Computed values

1. Cu3AsS4 in P-43m: r2SCAN+D4 D(E) averaged from about 0.4 eV below to about 0.4 eV above EF 0.336 states/eV per atom
2. HfNbCSe in P-6m2: PET-OMAD-S (machine-learned potential) second-order elastic constant C44 127.3 GPa, highest Γ-point phonon frequency of the simulation cell 599.3 cm^-1, VRH Poisson's ratio 0.252, polycrystalline longitudinal elastic wave velocity vl 5.514 km/s, aggregate shear-wave velocity VS 3.176 km/s, Debye temperature from elastic constants 427.2 K
3. LaBrClI in Pm, 3:3 superlattice: MACE-MPA-0 (machine-learned potential) cell volume per atom 33.2 Å3/atom
4. LaCoGe2Si in I4mm: WC (remark: doubtful: it includes the strain energy of another functional's geometry) formation energy from the elements -0.69 eV/atom
5. Mg-Ta-Pt compound Mg2TaPt3 in P4/mmm: TM (remark: doubtful: it includes the strain energy of another functional's geometry) formation energy from the elements -0.70 eV/atom
6. gadolinium gallium oxide Gd3GaO in Pm-3m: r2SCAN meta-GGA D(E) averaged from about 0.4 eV below to about 0.4 eV above EF 0.603 states/eV per atom, degree of spin polarisation around EF 23.83 %, max. atomic spin moment ms 6.986 μB
7. Hf6SnGeN2 in C2/m, 2:2 superlattice: r2SCAN meta-GGA formation energy from the elements -1.15 eV/atom
8. cobalt palladium boride CoPdB2 in Pmc21, 1:1 superlattice: MN15-L calculated VBM–CBM gap 0.00 eV
9. Ni-Ru-Al compound NiRuAl3 in Cmme, 2:2 superlattice: DFT-LDA D(E) averaged from about 0.4 eV below to about 0.4 eV above EF 0.390 states/eV per atom
10. Mo-Co-Al compound MoCo2Al3 in P4/mmm: r2SCAN meta-GGA D(E) averaged from about 0.4 eV below to about 0.4 eV above EF 0.615 states/eV per atom
11. Ba-Zn compound Ba2Zn in I4/mmm: TASK D(E) averaged from about 0.4 eV below to about 0.4 eV above EF 0.824 states/eV per atom
12. BSiGeAs in I212121, 1:1 superlattice: HSE06 hybrid DFT formation energy from the elements -0.03 eV/atom
13. D023 titanium trialuminide in I4/mmm: r2SCAN meta-GGA formation energy from the elements -0.45 eV/atom [lab value: TiAl3 (γ, I4/mmm): formation enthalpy = -142.3 kJ/mol]
14. Fe2Pd4CuAg in P4/mmm, 2 + 2 superlattice: DFT (PBEsol) formation energy from the elements -0.07 eV/atom
15. Pt-In compound Pt5In in Cmmm: MS-PBEl (remark: doubtful: the average over energy may be far from the value at the Fermi level itself, and can even change the other way) D(E) averaged from about 0.4 eV below to about 0.4 eV above EF 0.814 states/eV per atom
16. Sc2SeSF2 in P21/m, 2:2 superlattice: HSE06 hybrid DFT formation energy from the elements -2.84 eV/atom